First-principles data

r²SCAN gives a neutral O interstitial in Ge3SiO8 (C2) (24-atom cell, from the pure elements) a defect formation energy of 1.98 eV.